First-principles data

Within r2SCAN+rVV10//rev-vdW-DF2, the reaction Ir(MeCp)(cod)* → Ir(cod)* + (MeCp)* on Ir(211) precovered with 1.1 (MeCp) per nm² (1.82 nm² cell, cod: 1,5-cyclooctadiene) (remark: the same calculation in rev-vdW-DF2 missed its lab check on clean surfaces' barriers; an adsorbate's ring lies on the surface, and has nearly left its metal) is found to have an activation energy from the adsorbed reactant of 0.07 eV.